DFT results

- wurtzite aluminum nitride, Li_Al-V_N pair, charge +2, spin 1/2, about Cs symmetry, nucleus: N with 4 Al at 1.89 to 1.90 Å, 2.9 Å from the atom with the most spin, mean of 2 alike: r2SCAN on HSE06 geometries quadrupole coupling eQVzz/h of ¹⁴N 0.32 MHz, net spin on the atom (in its Voronoi cell) 0.052 electrons